BaAlSiH (space group P3m1) was studied in HSE06, where its heat of formation equals -0.51 eV atom⁻¹.

K2Cu(SO4)Cl2 (space group Pnma) was studied in r²SCAN, where its heat of formation equals -1.68 eV atom⁻¹.

In6WO12 (space group R-3) was studied in r²SCAN, where its heat of formation equals -1.94 eV atom⁻¹.

Cu(IO3)2 (space group P21) was studied in r2SCAN+rVV10, where its heat of formation equals -0.45 eV atom⁻¹. Measurements on Cu(IO3)2 (monoclinic) find a formation enthalpy of -411 kJ/mol.